| crystal | space group | system | functional | shortest H–Cd bond length, q = +1 [Å] | H displacement from the ideal lattice site, charge state +1 [Å] | shortest H–Cd bond length, q = -1 [Å] | H displacement from the ideal lattice site, charge state -1 [Å] |
|---|---|---|---|---|---|---|---|
| zinc-blende CdS | F-43m | H on the S site (HS) | DD-RSH-CAM | 1.98 | 0.68 | 1.84 | 1.62 |